{"compound": "stishovite (silica)", "system": "Re(Si), 1 in 16", "method": "r²SCAN+D3(BJ)", "ΔE_sub [eV]": 6.67}